First-principles data

Task: estimate the SevenNet-l3i5 (machine-learned potential) result for Pt5Cu (Cmmm).
Answer: ΔEf -0.06 eV atom⁻¹